We ran RPBE on r2SCAN geometries on the recoil ejection of ZnCl from the surface of originally bare wurtzite ZnO(10-10) on which O has been replaced by 2 Cl at 1.5 per nm² (kick along the outward surface normal applied to ZnCl as a unit, bridging ligands included, 2 Zn-O, 1 Zn-Cl and 2 Cl-Zn surface bonds, Zn 2.85 Å beneath the topmost atom, 1.34 nm² supercell, T = 0 K) (remark: not checked against measurements) and found that its frozen-atom removal energy (to take neutral ZnCl far away with every atom frozen) is 4.89 eV.
We ran HSE06 on r2SCAN geometries on an O atom (bonded to 2 In and 2 Zn at 1.93 to 2.24 Å) in non-crystalline In-Zn oxide of metal composition In:Zn = 2:1 (undefected host, quenched structure no. 6) (remark: such values missed their lab check; a learned potential made the glass) and found that its quadrupole coupling C_Q of ¹⁷O is 3.93 MHz.
When the reaction Cu(hfac)2* → Cu(CF3C(O)CC(CF3)O)(hfac)* + H* on Al-terminated θ-CuAl2(001) precovered with 10.9 H per nm² (1.83 nm² cell, hfac: hexafluoroacetylacetonate) is calculated with harmonic transition-state theory on RPBE//rev-vdW-DF2 (remark: the barrier may be too high, as the path starts above the reactants' lowest state; the surface itself rearranges; the layer rearranges into a higher form than its reference, and a lower one may exist; a lower path, on which other bonds change too, may exist; may be too fast, as any rise to the separated fragments isn't counted; further bonds break past the saddle), the log10 of the reaction probability per collision from the gas (300 °C, if the layer doesn't block it) is -25.9.
We ran LAK on r2SCAN geometries on an O atom (bonded to 3 In and 1 Zn; 2.86 Å from the defect) at an O vacancy holding two H (charge 0; as two H on metals; the missing O was bonded to 2 In and 2 Zn; nearest metals In at 2.2 Å, In at 2.2 Å, Zn at 2.4 Å, Zn at 3.1 Å and Zn at 3.1 Å) in amorphous In-Ga-Zn oxide (In:Ga:Zn = 2:1:3) (remark: such values missed their lab check; a learned potential made the glass) and found that its quadrupole coupling C_Q of ¹⁷O is 1.62 MHz.
We ran rev-vdW-DF2 on solid Cu(C4H2Cl6N3)2 (C4H2Cl6N3 has SMILES N=C(N=C([NH-])C(Cl)(Cl)Cl)C(Cl)(Cl)Cl) (molecular solid, P-1, 1 f.u. per primitive cell) (remark: this method missed its lab check on differences between like compounds; melting and decomposition are ignored; this method overstates metal-organics' vapor pressures, on average over tenfold; a very soft mode may overstate the entropy and pressure; this functional's sublimation energies depend on the pseudopotentials) and found that its log10 of the vapor pressure in Pa (200 °C) is 0.2.
We ran HSE on a Ga vacancy near the interface of amorphous Al2O3 on β-Ga2O3(-201) (depth 2.3 Å in β-Ga2O3 (from interface 1)) (remark: one site in one model; this method missed its lab check) and found that its transition level above valence band of β-Ga2O3 (-1/-2) is 1.91 eV and its transition level above valence band of β-Ga2O3 (-2/-3) is 2.22 eV.
When a Pt atom (bonded to 4 C, and to 2 Ru and Al of the surface) of intact adsorbed Pt(MeCp)Me3 on bare RuAl(110) (coverage 1.00 per nm²) is calculated with RPBE ΔSCF on r2SCAN+rVV10 geometries (remark: its lab check passed, but had no case like this; partly dissociated, with a bond stretched by over 18%; its calibration, in a metal, may not carry over; at best metastable, as a reacted form is lower; less sure for a transition metal in a compound), the core-level Pt 4f7/2 binding energy (from the Fermi level, calibrated to one measured line) is 72.26 eV.
When a Ge dangling bond back-bonded to three Ge atoms near the GeO2/Ge(001) interface (1.5 Å into the Ge from interface 2, total charge -1, reaction: Ge-H → bare Ge + H in a nearby bond) is calculated with r²SCAN (remark: one path at one site in one model; the bonds that change differ from those named; the products have a lower arrangement; not checked against measurements), the reverse barrier is 0.31 eV.
When an isolated 0.73 nm thick (110) slab of Ni (Fm-3m) (number of atomic layers N = 6) is calculated with GGA-PBEsol (remark: not checked against measurements), the excess energy over the bulk crystal (0 K) is 0.476 eV/atom and the excess energy per nominal surface area (0 K) is 2.70 J/m².
When Nb_Zr-H_i in monoclinic ZrO2 (P2_1/c) (minimum-energy configuration at every charge state) is calculated with DD-r2SCAN (remark: the supercell may bias an open shell's anisotropy; not checked against measurements), the lowest principal value of the elastic dipole (positive if it expands the crystal) (charge -1, Fermi level at the valence band top) is -4.0 eV, the middle principal value of the elastic dipole (positive if it expands the crystal) (charge -1, Fermi level at the valence band top) is 1.7 eV and the highest principal value of the elastic dipole (positive if it expands the crystal) (charge -1, Fermi level at the valence band top) is 5.5 eV.
When a surface Ga atom (bonded to 3 N, and to I of the adsorbate; 0.2 Å below the adsorbate-free surface's top heavy atom; one of 2 alike) beside intact adsorbed SiH2I2 on clean GaN(10-10) (at a coverage of 1.01/nm²) is calculated with r2SCAN ΔSCF on r2SCAN+rVV10 geometries (remark: its lab check passed, but had no case like this; at best metastable, as a reacted form is lower), the core-level Ga 2p3/2 binding-energy shift (relative to the substrate's own line) is 0.54 eV, the initial-state part of the Ga 2p3/2 shift (relative to the substrate's own line) is 0.63 eV and the final-state (screening) part of the Ga 2p3/2 shift (relative to the substrate's own line) is -0.09 eV.
We ran r2SCAN+rVV10 on o-HfO2 (Pca2_1) anion-doped with Se on 3.12% of the anion sublattice (fully relaxed Hf32O62Se2 supercell) (remark: not checked against measurements) and found that its mean optical permittivity is 5.01.